First-principles data

When interstitial H near the interface of orthorhombic Hf0.5Zr0.5O2(100) on amorphous SiO2 (6.4 Å into the amorphous SiO2 from interface 1, bonded to 1 O at charge +1, bonded to 1 Si at charge -1) is calculated with HSE06 hybrid DFT (remark: one site in one model; the H stays a proton, with its electrons on the stack's own atoms; this method missed its lab check), the isotropic Si-29 hyperfine coupling of the atom with the most spin (charge state 0) is -1237.2 MHz.
When an O vacancy near the interfaces of HfO2 over SiO2 on Si(110) (1.2 Å deep in a-SiO2 from interface 1 with the top (110) surface of Si, 2-fold Si-coordinated site) is calculated with HSE06 hybrid DFT (remark: one site in one model; this method missed its lab check), the isotropic Si-29 hyperfine coupling of the atom with the most spin (charge state -1) is -536.1 MHz.
When a Si vacancy with added H near the interface of HfO2 on Si(001) (3.1 Å into the Si from interface 1, the upper (001) face of Si against HfO2) is calculated with HSE06 hybrid DFT (remark: one site in one model; this method missed its lab check), the isotropic Si-29 hyperfine coupling of the atom with the most spin (charge state 0) is -178.6 MHz.
When substitutional O at the C site near the interface between SiO2 and the polar faces of 4H-SiC (z = 3.6 Å on the 4H-SiC side of interface 2 (C-face (000-1) 4H-SiC against SiO2), bonded to 4 Si atoms) is calculated with HSE06 hybrid DFT (remark: one site in one model; this method missed its lab check), the isotropic Si-29 hyperfine coupling of the atom with the most spin (charge state +1) is -216.1 MHz.
We ran HSE06 hybrid DFT on a Si vacancy near the interface of pseudomorphic Ge on Si(001) (2.1 Å on the Si side of interface 1, site bonded to 4 Si atoms) (remark: one site in one model; the defect moves or rebonds away from this site; this method missed its lab check) and found that its isotropic Si-29 hyperfine coupling of the atom with the most spin (charge state -1) is -353.9 MHz.
When N on Si's site near the interface of pseudomorphic Si0.75Ge0.25 on Si(001) (3.7 Å into the Si from interface 1, at a site bonded to 4 Si) is calculated with HSE06 hybrid DFT (remark: one site in one model; this method missed its lab check), the isotropic Si-29 hyperfine coupling of the atom with the most spin (charge state 0) is -244.7 MHz.
We ran HSE06 hybrid DFT on O-vacancy defect near the interface between SiO2 and Si(111) (2.4 Å from interface 1 in a-SiO2, coordinated by 2 Si) (remark: one site in one model; the carrier is trapped on other atoms nearby; its rebonding leaves an atom further out short of a bond; this method missed its lab check) and found that its isotropic Si-29 hyperfine coupling of the atom with the most spin (charge state +1) is -305.2 MHz.
When a Ge vacancy near the interface of SiO2 on Si0.5Ge0.5(001) strained to Si (2.0 Å into the Si0.5Ge0.5 from interface 2, at a site bonded to 1 Ge + 3 Si) is calculated with HSE06 hybrid DFT (remark: one site in one model; the defect moves or rebonds away from this site; its rebonding leaves an atom further out short of a bond; this method missed its lab check), the isotropic Si-29 hyperfine coupling of the atom with the most spin (charge state -3) is -304.3 MHz.
When N replacing one Si atom near the interface of the Si2N2O/Si(001) stack after H addition (z = 3.9 Å into Si, with z = 0 at interface 1) is calculated with HSE06 hybrid DFT (remark: one site in one model; this method missed its lab check), the isotropic Si-29 hyperfine coupling of the atom with the most spin (charge state +1) is -251.7 MHz.
When an O vacancy with 2 N in place of 2 O beside it near the interface of amorphous SiO2 on amorphous InGaZnO4 (0.8 Å into the amorphous InGaZnO4 from interface 1) is calculated with HSE06 hybrid DFT (remark: one site in one model; involves a charge at which two N have bonded as N2 or its anion; this method missed its lab check), the isotropic Si-29 hyperfine coupling of the atom with the most spin (charge state +5) is -1101.2 MHz.